Calculated properties

WMoIrAg [Pmm2], +0.8% uniaxial strain along [100]; DFT (LDA); density of states within about 0.2 eV of the Fermi level: 0.676 states/eV per atom; mean Fermi velocity: 3.979 10⁵ m/s; energy relative to the unstrained cell: 1.106 meV/atom; uniaxial stress, positive in tension: 3.337 GPa
CoNi2Ru [No. 166], same cell size and shape as FeCoNi2; DFT-PBE; density of states within about 0.2 eV of the Fermi level: 1.230 states/eV per atom; mean Fermi velocity: 3.097 10⁵ m/s; spin polarisation near the Fermi level: -31.31 %; largest spin moment on one atom: 1.636 μB
Ga4NbSc [No. 22]; DFT-PBE; density of states within about 0.2 eV of the Fermi level: 0.708 states/eV per atom
PtCu5 [Cmmm], -1% uniaxial strain along [001]; DFT-r2SCAN; density of states within about 0.2 eV of the Fermi level: 0.290 states/eV per atom; energy relative to the unstrained cell: 0.611 meV/atom; uniaxial stress, positive in tension: -0.946 GPa
PtSe [No. 194]; SCAN; density of states within about 0.2 eV of the Fermi level: 0.518 states/eV per atom
BaO6Ru2Sn [No. 123], under 8 GPa; DFT (LDA) (remark: doubtful: the k-mesh, or the interpolation on it, may be too coarse); density of states within about 0.2 eV of the Fermi level: 0.719 states/eV per atom
ordered Ti0.5Hf0.5Si [No. 47]; DFT-PBE; density of states within about 0.2 eV of the Fermi level: 0.514 states/eV per atom; mean Fermi velocity: 4.503 10⁵ m/s
CN3Zr6 [No. 146]; PW91; density of states within about 0.2 eV of the Fermi level: 0.625 states/eV per atom